Calculated properties

formula & symmetry & system & method & remark & result \\
\hline
intermetallic Ba$_2$CuZn$_7$ & #115 & Ga$_\text{Zn}$ (site 2 of 5), doped with 7.14% gallium & vdW-DF3-opt2 & - & N(E) within ~0.4 eV of E$_F$ 0.577 states/eV per atom \\
Nb2VGe6 & C222 & - & DFT-PBEsol & - & N(E) within ~0.4 eV of E$_F$ 0.414 states/eV per atom \\
intermetallic Y$_3$HfNi$_8$ & #160 & - & r2SCAN+rVV10 & - & N(E) within ~0.4 eV of E$_F$ 0.640 states/eV per atom \\
BaLaPd2Sb2 & P-3m1 & Bi substituting for Sb, 1 in 8 & rMS-RPBEl & doubtful & N(E) within ~0.4 eV of E$_F$ 0.463 states/eV per atom \\
CaIn6Ga & P4/mmm & - & r2SCAN+SOC & - & N(E) within ~0.4 eV of E$_F$ 0.417 states/eV per atom \\
intermetallic Nb$_3$WMo$_2$ & #65 & neutral V$_\text{Nb}$ (next to 4 Nb and 4 W), periodic cell with 24 atoms & HSE12 & - & N(E) within ~0.4 eV of E$_F$ 0.621 states/eV per atom \\
PtPdNi$_2$Si$_2$ (platinum palladium nickel silicide) & #99 & neutral Ni$_\text{Pt}$, periodic cell with 24 atoms & hybrid DFT (HSE06) & - & N(E) within ~0.4 eV of E$_F$ 0.129 states/eV per atom \\
Ti$_4$SiN$_2$ & #63 & neutral Ti$_\text{Si}$, periodic cell with 42 atoms & vdW-DF-cx & - & N(E) within ~0.4 eV of E$_F$ 0.563 states/eV per atom \\
intermetallic PdSn$_4$ & #12 & - & DFT (r2SCAN) & - & N(E) within ~0.4 eV of E$_F$ 0.423 states/eV per atom \\
Ti$_2$C (titanium carbide) & #141 & Fe$_\text{Ti}$, substituted fraction x = 1/16 & DFT-PBEsol & - & N(E) within ~0.4 eV of E$_F$ 0.670 states/eV per atom; spin polarization ratio near the Fermi energy 3.37 %; cell spin magnetic moment 2.114 μ_B; largest local spin magnetic moment μ$_{spin}$ 1.280 μ_B \\
Sc4ZrN4 & I4/m & neutral Sc vacancy, 36-atom cell & BEEF-vdW & - & N(E) within ~0.4 eV of E$_F$ 0.317 states/eV per atom \\
BaNi2Al9 & P6/mmm & Ag substituting for Ni, 1 in 4 & TM & - & N(E) within ~0.4 eV of E$_F$ 0.378 states/eV per atom \\
LaNiGeN & #129 & - & vdW-DF2 & - & N(E) within ~0.4 eV of E$_F$ 0.461 states/eV per atom \\
intermetallic Y$_3$Zn$_2$Ga$_4$ & #12 & Ta$_\text{Y}$ (site 2 of 2), substituted fraction x = 1/9 & vdW-DF3-opt1 & - & N(E) within ~0.4 eV of E$_F$ 0.473 states/eV per atom \\
intermetallic AgAu$_5$Zn$_3$Ga$_6$ & #12 & pair in the far arrangement & hybrid DFT (HSE06) & - & N(E) within ~0.4 eV of E$_F$ 0.315 states/eV per atom \\
Ba$_2$GaAl$_4$Si$_3$ (barium gallium aluminum silicide) & #115 & neutral Ga$_\text{Si}$ (4-fold site), periodic cell with 40 atoms & DFT-PBEsol & doubtful & N(E) within ~0.4 eV of E$_F$ 0.337 states/eV per atom \\
NiAs-type TiS & - & Ce$_\text{Ti}$, substituted fraction x = 1/18 & DFT-PBEsol & - & N(E) within ~0.4 eV of E$_F$ 0.751 states/eV per atom \\
Cu$_2$SiSe$_4$ & #121 & - & hybrid DFT (HSE06) & - & N(E) within ~0.4 eV of E$_F$ 0.592 states/eV per atom \\
LaRuFeP$_2$ (lanthanum ruthenium iron phosphide) & #119 & Lu$_\text{La}$, substituted fraction x = 1/5 & hybrid DFT (HSE06) & - & N(E) within ~0.4 eV of E$_F$ 0.293 states/eV per atom \\
Cu6BiO8 & Fm-3m & neutral Cu interstitial, 30-atom cell & DFT-PBEsol & - & N(E) within ~0.4 eV of E$_F$ 0.587 states/eV per atom \\
Ru$_2$B$_3$ (ruthenium boride) & #194 & Ge$_\text{Ru}$, substituted fraction x = 1/16 & DFT (r2SCAN) & - & N(E) within ~0.4 eV of E$_F$ 0.242 states/eV per atom \\
Zr$_2$Pt$_2$SSe$_7$ & #156 & Sb$_\text{Se}$ (site 3 of 7), substituted fraction x = 1/21 & rVV10 & - & N(E) within ~0.4 eV of E$_F$ 0.257 states/eV per atom \\
Pt$_5$Ni$_3$Si$_8$ (platinum nickel silicide) & #6 & neutral V$_\text{Pt}$ (site 1 of 5), periodic cell with 32 atoms & optB88-vdW & - & N(E) within ~0.4 eV of E$_F$ 0.261 states/eV per atom \\
PtPd$_2$Te$_6$ (platinum palladium telluride) & #164 & neutral C$_\text{i}$, periodic cell with 36 atoms & DFT-PBEsol & - & N(E) within ~0.4 eV of E$_F$ 0.441 states/eV per atom \\
Cd$_3$MnS$_2$Se$_2$ & #12 & - & vdW-DF2 & - & N(E) within ~0.4 eV of E$_F$ 0.213 states/eV per atom; spin polarization ratio near the Fermi energy 55.69 %; largest local spin magnetic moment μ$_{spin}$ 4.204 μ_B \\
Hf$_4$S$_4$SeTe$_3$ & #156 & Br$_\text{S}$ (site 2 of 4), substituted fraction x = 1/12 & DFT (LDA) & - & N(E) within ~0.4 eV of E$_F$ 0.334 states/eV per atom \\
intermetallic Fe$_6$Co$_3$PtNi$_2$ & #123 & - & DFT (LDA) & - & N(E) within ~0.4 eV of E$_F$ 1.186 states/eV per atom; spin polarization ratio near the Fermi energy -38.20 %; largest local spin magnetic moment μ$_{spin}$ 2.571 μ_B \\
Nb2MoCN2 & P3m1 & - & hybrid DFT (HSE06) & - & N(E) within ~0.4 eV of E$_F$ 0.117 states/eV per atom \\
intermetallic AuCu$_5$Sn$_6$ & #148 & In$_\text{Sn}$, substituted fraction x = 1/12 & DFT-PBEsol & - & N(E) within ~0.4 eV of E$_F$ 0.324 states/eV per atom \\
Co3Cu5 & P2/m & - & DFT-PBEsol & - & N(E) within ~0.4 eV of E$_F$ 0.832 states/eV per atom; spin polarization ratio near the Fermi energy -59.54 %; largest local spin magnetic moment μ$_{spin}$ 1.645 μ_B \\
Li & #71 & - & HSEsol & - & N(E) within ~0.4 eV of E$_F$ 0.390 states/eV per atom \\
intermetallic PtPdNi$_4$ & #216 & - & DFT-PBEsol & - & N(E) within ~0.4 eV of E$_F$ 1.683 states/eV per atom; spin polarization ratio near the Fermi energy -53.01 %; largest local spin magnetic moment μ$_{spin}$ 0.679 μ_B \\